Within HSE, an N vacancy with added O near the interface of SiO2 on Si3N4 (model 2) (0.0 Å into the amorphous Si3N4 from interface 1) (remark: one site in one model; the defect moves or rebonds away from this site; includes a wider rearrangement of the stack; its rebonding leaves an atom further out short of a bond; an unsure charge correction; not checked against measurements) is found to have an oxygen binding energy (positive when bound, relative to the free atom) for E_F at the top of the valence band of amorphous Si3N4 of 6.33 eV.